* In6NP4As [#156]: SevenNet-l3i5 (machine-learned potential) (remark: without LO-TO splitting) highest zone-center phonon frequency 462 cm⁻¹
* HfTiVSe6 [#8], -1.5% uniaxial strain along [010]: r2SCAN+D3(BJ) density of states within about 0.2 eV of the Fermi level 0.396 states/eV per atom, spin polarisation near the Fermi level 64.22 %, largest spin moment on one atom 1.468 μB, energy relative to the unstrained cell 1.725 meV/atom, uniaxial stress, positive in tension -1.525 GPa
* ZrGe [#194], started as NiAs type: PET-OMAD-S (machine-learned potential) energy relative to the Pnma structure 279.1 meV/atom
* Ta5Hf4Ni [#123]: PET-OMat-S (machine-learned potential) (remark: without LO-TO splitting) highest zone-center phonon frequency 145 cm⁻¹
* MnCo6 [#12]: hybrid DFT (HSE06) density of states within about 0.2 eV of the Fermi level 0.323 states/eV per atom, spin polarisation near the Fermi level -33.71 %, largest spin moment on one atom 3.613 μB
* Cr2HfVN4 [R3m]: r2SCAN-L (remark: doubtful) density of states within about 0.2 eV of the Fermi level 0.443 states/eV per atom, spin polarisation near the Fermi level -38.59 %, largest spin moment on one atom 2.496 μB
* VNiBi [#194]: SevenNet-0 (machine-learned potential) (remark: not the ground state) shear modulus (Hill average) 14.78 GPa, Young's modulus (Hill average) 42.41 GPa, highest zone-centre vibration of the computed cell 198.3 cm⁻¹, Poisson's ratio (Hill average) 0.434, longitudinal speed of sound in a polycrystal 3.458 km/s, transverse speed of sound in a polycrystal 1.177 km/s
* LaCu2Ga2 [P4/nmm], on the lattice of SrCu2Ga2: DFT (PBEsol) mean distance to the nearest neighbour 2.633 Å, mean distance from the La site to its 16 nearest neighbours 3.278 Å
* BaCaMnO4 [I4mm]: DFT (r2SCAN) largest spin moment on one atom 2.558 μB
* TiWSe4 [#10]: rVV10 volume 21.8 Å³ per atom
* TiCoSi [#189], -3% biaxial strain in the (10-10) plane: DFT (r2SCAN) density of states within about 0.2 eV of the Fermi level 0.706 states/eV per atom, energy relative to the unstrained cell 29.36 meV/atom, mean in-plane stress, positive in tension -12.28 GPa
* Pd5Ag2Te [I4mm], +1.2% uniaxial strain along [001]: DFT (r2SCAN) mean transverse strain -0.553 %
* U2CoPtGe [#26]: PET-OMat-S (machine-learned potential) lowest optical phonon at the zone centre (negative if imaginary) 55.89 cm⁻¹
* La2CrAlO6 [P4/mmm]: hybrid DFT (HSE06) (remark: not the ground state) bulk modulus 209 GPa
* Sc4Ag2HgAl [#166], on the lattice of Sc4Ag2ZnAl: DFT (r2SCAN) elastic constant C33 189.2 GPa, elastic constant C44 33.25 GPa, Poisson's ratio (Hill average) 0.339, longitudinal speed of sound in a polycrystal 4.760 km/s, transverse speed of sound in a polycrystal 2.350 km/s, elastic Debye temperature 291.4 K
* NiAg3 [P4/nmm], on the lattice of NiPt3: DFT (PBEsol) mean distance to the nearest neighbour 2.598 Å, mean distance from the Ag site to its first shell of neighbours 2.762 Å